the transition state of the gas-phase abstraction Ru(CH2CHCHCH2)(PhEt) + CH3 → Ru(cyclo[C(CHCH3)CHCHCHCHCH])(CH2CHCHCH2) + CH4, doublet path; PhEt: ethylbenzene
functional: ωB97X-D3(BJ)
absolute value of the imaginary frequency: 1757 cm⁻¹
sum of Hirshfeld charges on the atoms of the first reactant: 0.01 e
total spin population on the atoms of the first reactant: 0.47

the transition state of the gas-phase ligand exchange MoOCl4 + SiH2I2 → MoOCl3I + SiH2ClI, singlet path
functional: ωB97X-D3(BJ)
absolute value of the imaginary frequency: 119 cm⁻¹
sum of Hirshfeld charges on the atoms of the first reactant: -0.01 e

activated complex of the bimolecular gas-phase abstraction in which SiBr4 and CH3 react to form SiBr3 and CH3Br, S = 1/2 pathway
functional: ωB97X-D3(BJ)
absolute value of the imaginary frequency: 223 cm⁻¹
sum of Hirshfeld charges on the atoms of the first reactant: -0.08 e
total spin population on the atoms of the first reactant: 0.66

TS for the gas-phase reaction of H2O with cyclo[OSiH2OSiH2OSiH2] to give HOSiH2OSiH2OSiH2OH, singlet path; second reactant: a molecular model of a siloxane ring of three Si; surface modeled: silica
functional: ωB97X-D3(BJ)
absolute value of the imaginary frequency: 671 cm⁻¹
sum of Hirshfeld charges on the atoms of the first reactant: 0.02 e

transition structure for W(HCOO)(OH)Cl2 formation by gas-phase addition of HCHO to WO2Cl2, 2-step reaction in the singlet state, step 1
functional: ωB97X-D3(BJ)
absolute value of the imaginary frequency: 326 cm⁻¹
length of the additional W-C bond between the two reactants: 2.56 angstrom
Mayer bond order of the extra tungsten–carbon bond connecting the two reactant fragments: 0.12
length of the additional W-O bond between the two reactants: 2.16 angstrom
Mayer bond order of the extra tungsten–oxygen bond connecting the two reactant fragments: 0.49
length of the additional O-C bond between the two reactants: 1.95 angstrom

activated complex of the gas-phase reaction in which SiHCl3 silylates WOCl4 to yield WO(SiCl3)Cl3 and HCl, reaction path with 2S+1 = 1
functional: ωB97X-D3(BJ)
absolute value of the imaginary frequency: 801 cm⁻¹
length of the additional W-H bond between the two reactants: 1.99 angstrom
Mayer bond order of the extra tungsten–hydrogen bond connecting the two reactant fragments: 0.18
sum of Hirshfeld charges on the atoms of the first reactant: -0.04 e

gas-phase TS connecting the reactants HfCl4 and Si(NH2)3 with the products HfCl3 and SiCl(NH2)3, doublet path; second reactant: a molecular model of a K centre, which is a threefold Si with an unpaired electron; surface modeled: silicon nitride
functional: ωB97X-D3(BJ)
remark: another of the model's groups binds in the highest saddle, which may lie too low
absolute value of the imaginary frequency: 70 cm⁻¹
length of the additional Hf-N bond between the two reactants: 2.37 angstrom
Mayer bond order of the extra hafnium–nitrogen bond connecting the two reactant fragments: 0.38
length of the additional Hf-Si bond between the two reactants: 2.78 angstrom
Mayer bond order of the extra hafnium–silicon bond connecting the two reactant fragments: 0.51
sum of Hirshfeld charges on the atoms of the first reactant: -0.30 e

activated complex in the gas-phase abstraction reaction of SiH4 with atomic oxygen that yields SiH3 and OH, triplet PES
functional: ωB97X-D3(BJ)
remark: a structure keeps a stray imaginary mode
absolute value of the imaginary frequency: 554 cm⁻¹
length of the additional Si-O bond between the two reactants: 3.00 angstrom
Mayer bond order of the extra silicon–oxygen bond connecting the two reactant fragments: 0.13
sum of Hirshfeld charges on the atoms of the first reactant: 0.11 e
total spin population on the atoms of the first reactant: 0.37

transition state for the gas-phase ligand-exchange reaction WCl6 + Al(CH3)3 → W(CH3)Cl5 + Al(CH3)2Cl, reaction path with 2S+1 = 1
functional: ωB97X-D3(BJ)
absolute value of the imaginary frequency: 120 cm⁻¹
sum of Hirshfeld charges on the atoms of the first reactant: 0.19 e

first-order saddle point on the gas-phase protolysis pathway from NbF5 + HI to NbF4I + HF, reaction path with 2S+1 = 1
functional: ωB97X-D3(BJ)
absolute value of the imaginary frequency: 826 cm⁻¹
sum of Hirshfeld charges on the atoms of the first reactant: -0.06 e

gas-phase TS connecting the reactants CH3CH2SH and SiF(OSiH3)3 with the products HF and Si(OSiH3)3(SCH2CH3), singlet path; second reactant: a molecular model of a fluoride; surface modeled: silica
functional: ωB97X-D3(BJ)
absolute value of the imaginary frequency: 689 cm⁻¹
sum of Hirshfeld charges on the atoms of the first reactant: 0.34 e

transition state of the gas-phase abstraction Ru(C2H5)Cp(CO)2 + H → Ru(CH3CH)Cp(CO)2 + H2, S = 1/2 pathway
functional: ωB97X-D3(BJ)
absolute value of the imaginary frequency: 1252 cm⁻¹
sum of Hirshfeld charges on the atoms of the first reactant: 0.06 e
total spin population on the atoms of the first reactant: 0.57

transition state of the gas-phase reaction MoOCl4 + Si(OCH3)(OSiH3)3 → MoO(OSi(OSiH3)3)Cl3 + CH3Cl, singlet path; second reactant: a molecular model of a methoxy group; surface modeled: silica
functional: ωB97X-D3(BJ)
absolute value of the imaginary frequency: 617 cm⁻¹
sum of Hirshfeld charges on the atoms of the first reactant: -0.13 e

transition state of the gas-phase reaction MoOCl4 + SiH(OSiH3)3 → MoH(OSi(OSiH3)3)Cl4, singlet path; second reactant: a molecular model of a hydride; surface modeled: silica
functional: ωB97X-D3(BJ)
absolute value of the imaginary frequency: 290 cm⁻¹
length of the additional Mo-Si bond between the two reactants: 2.87 angstrom
Mayer bond order of the extra molybdenum–silicon bond connecting the two reactant fragments: 0.26
sum of Hirshfeld charges on the atoms of the first reactant: -0.12 e

TS for the gas-phase reaction of CH3CH2SH with cyclo[OSiH2OSiH2OSiH2] to give CH3CH2SSiH2OSiH2OSiH2OH, singlet path; second reactant: a molecular model of a siloxane ring of three Si; surface modeled: silica
functional: ωB97X-D3(BJ)
absolute value of the imaginary frequency: 421 cm⁻¹
sum of Hirshfeld charges on the atoms of the first reactant: 0.00 e

transition state of the gas-phase protolysis Rh(CH2CHCHCH2)Cp + HCOOH → Rh(CH2CHCHCH2)(HCOO) + CpH, reaction path with 2S+1 = 1
functional: ωB97X-D3(BJ)
absolute value of the imaginary frequency: 1486 cm⁻¹
sum of Hirshfeld charges on the atoms of the first reactant: 0.14 e